Simulation summary

bare Cu(111), reaction [C3H7O]* + HfCp(NMe2)3 → NMe2* + [C3H7O]Hf(C5H5)(NMe2)2 (HfCp(NMe2)3 = (cyclopentadienyl)tris(dimethylamido)hafnium) at a full inhibitor layer of isopropanol (bound by iPrOH → C3H7O* + ½ H2; 3.4 per nm²), less one molecule per cell,, 1.48 nm² cell, gas at 10 Pa by transition-state theory on rev-vdW-DF2//r2SCAN+rVV10 (remark: not checked against measurements; a lower path may exist; with estimated vibrations) → log10 of the net rate per site in s⁻¹, ignoring competing reactions (150 °C) -16.0, log10 of the net rate per site in s⁻¹, ignoring competing reactions (250 °C) -14.0, log10 of the net rate per site in s⁻¹, ignoring competing reactions (350 °C) -12.6
hydroxylated m-HfO2(-111) (2.3 terminal OH/nm², 2.3 bridging OH/nm²), reaction OH* + BuSH → SBu* + H2O (BuSH = butanethiol), 10 Pa gas pressure, 1.31 nm² cell by transition-state theory on HSE06-D3(BJ)//r2SCAN+rVV10 (remark: r2SCAN+rVV10 missed its lab check on sticking probabilities; a lower path may exist; with estimated vibrations) → log10 of the net rate per site in s⁻¹, ignoring competing reactions (150 °C) 3.8, log10 of the net rate per site in s⁻¹, ignoring competing reactions (250 °C) 4.2, log10 of the net rate per site in s⁻¹, ignoring competing reactions (350 °C) 4.0, log10 of the net rate per site in s⁻¹, ignoring competing reactions (450 °C) 3.8
bare (100) face of TiN, reaction [C5H7O2]* + MoF6 → F* + [C5H7O2]MoF5* at a full inhibitor layer of acetylacetone (enol) (bound by Hacac → C5H7O2* + ½ H2; 3.4 per nm²), 10 Pa gas pressure, 1.78 nm² cell by transition-state theory on optB88-vdW//r2SCAN+rVV10 (remark: not checked against measurements; each molecule is taken to wait as the bound ion; from a constrained structure, not a true saddle; its electronic state is in doubt; the adsorbed precursor is ionized, so this holds only at about one per cell; the final products' energy is unknown; with estimated vibrations) → log10 of the net rate per site in s⁻¹, ignoring competing reactions (250 °C) -19.1, log10 of the net rate per site in s⁻¹, ignoring competing reactions (400 °C) -12.4, log10 of the net rate per site in s⁻¹, ignoring competing reactions (550 °C) -8.5
amorphous SiO2 with 4.1 OH per nm², reaction O-H* + Hf(NMe2)4 → O-Hf(NMe2)3* + HNMe2 (Hf(NMe2)4 = tetrakis(dimethylamido)hafnium) at a full inhibitor layer of octylphosphonic acid (bound by OctPO3H2 + OH* → PC8H18O3* + H2O; 4.1 per nm²), less one molecule per cell,, 1.45 nm² cell, gas at 10 Pa by transition-state theory on ωB97M-V//r2SCAN+rVV10 (remark: not checked against measurements; an unconfirmed saddle; one patch of a glass that a learned potential made; the reference layer relaxed to a lower form; the slab has a lower form; with estimated vibrations) → log10 of the rate constant of the reaction from the adsorbed state in s⁻¹ (250 °C) 2.7
bare W(110), reaction C6H5S* + H2 → PhSH + H* at a full inhibitor layer of benzenethiol (bound by PhSH → C6H5S* + ½ H2; 2.0 per nm²), 1.48 nm² cell, gas at 10 Pa by transition-state theory on rev-vdW-DF2//r2SCAN+rVV10 (remark: r2SCAN+rVV10 missed its lab check on layers' densities and losses; a lower path may exist; the products lie above the transition state) → Arrhenius activation energy of the reaction from the adsorbed state (250 °C) 0.97 eV, log10 of the rate constant of the reaction from the adsorbed state in s⁻¹ (250 °C) 0.7, log10 of the reaction probability per collision (250 °C) -31.4
clean (0001) surface of ruthenium, reaction [C2H5S]* + Ru(tmm)(CO)3 → [C2H5S]Ru(tmm)(CO)2* + CO (Ru(tmm)(CO)3 = tricarbonyl(trimethylenemethane)ruthenium) at a full inhibitor layer of diethyl sulfide (bound by Et2S → C2H5S* + C2H5*; 2.5 per nm²), A = 1.57 nm² per cell by optB88-vdW//r2SCAN+rVV10 (remark: not checked against measurements) → reaction energy (from the separated reactants to the adsorbed products) -0.49 eV